CsInSe<sub>2</sub> (space group C2/c) / DFT (r2SCAN) / mean high-frequency relative permittivity 4.078 / directionally averaged long-wavelength refractive index 2.019
BiIn<sub>2</sub>Sb (space group I-42d) / DFT (PBEsol) (remark: without LO-TO splitting) / ω<sub>max</sub>(Γ) 169 1/cm
La<sub>2</sub>NiSn (space group R3m) / DFT (LDA) / E<sub>form</sub> -0.47 eV per atom
CN<sub>3</sub>TaZr<sub>3</sub> (space group Pmm2), in the HfZr<sub>3</sub>CN<sub>3</sub> lattice / DFT (PBEsol) / λ 0.998 / mean free path l<sub>e</sub> of conduction electrons at 300 K 3.632 nm
CaLaS<sub>2</sub> (space group R-3m) / DFT (PBEsol) / C<sub>13</sub> 55.70 GPa / C<sub>33</sub> 108.4 GPa / C<sub>44</sub> 59.82 GPa / ħω_p (directional average) 4.096 eV / Drude ħω_p (ab-plane component) 4.263 eV / unscreened plasma frequency along c 3.739 eV
NiSi (nickel monosilicide) (space group Pmmn), +4.5% shear deformation between [010] and [100] / PET-MAD-S 1.6 (machine-learned potential) / strain energy per atom 7.238 meV per atom / shear component of the stress tensor 4.591 GPa
Al<sub>2</sub>AsGa<sub>2</sub>Sb<sub>3</sub> (space group P3m1), (11-20)-plane biaxial strain: +2% / hybrid DFT (HSE06) / strain energy per atom 8.412 meV per atom / average of the two in-plane principal stresses (tension taken as positive) 2.381 GPa
Hf<sub>2</sub>OZr<sub>2</sub> (space group P4/mmm) / BEEF-vdW / lowest optical-branch frequency at the BZ center (negative for an imaginary mode) 105.2 1/cm
cubic perovskite BZO, +1.5% shear deformation between [110] and [001] / r²SCAN+D3(BJ)-ATM / static dielectric constant 51.9 [experiment: unstrained BaZrO3 (perovskite, Pm-3m): static permittivity 43 (298 K)]
H<sub>6</sub>LiNa<sub>2</sub>Rh (space group P-3m1) / AM05 (remark: without LO-TO splitting) / ω<sub>max</sub>(Γ) 1898 1/cm
IrV<sub>5</sub> (space group Cmmm) / DFT (r2SCAN) / lattice parameter along the a axis 4.299 Å / b 12.51 Å / c-axis lattice parameter 2.954 Å / density 9.340 g cm⁻³ / average nearest-neighbor distance 2.540 Å
AlB2N3 (space group I-4m2), +0.5% biaxial strain in the (001) plane / DFT (r2SCAN) (remark: without LO-TO splitting) / ω<sub>max</sub>(Γ) 1120 1/cm
Ag<sub>2</sub>MgSe<sub>4</sub>Sn (space group P-42m), uniaxial [001] strain of +1.5% / DFT (r2SCAN) / lowest optical-branch frequency at the BZ center (negative for an imaginary mode) 15.41 1/cm
Ca<sub>2</sub>Rh<sub>2</sub>Zn (space group Immm) / PET-OMAD-S (machine-learned potential) (remark: without LO-TO splitting) / ω<sub>max</sub>(Γ) 242 1/cm
MnTe<sub>4</sub>Ti (space group P-3m1), under 2 GPa pressure / HISS / maximum site-projected spin moment 4.063 μB
Ba<sub>2</sub>BiLaO<sub>6</sub> (space group Fm-3m) / DFT (PBEsol) (remark: without LO-TO splitting) / ω<sub>max</sub>(Γ) 686 1/cm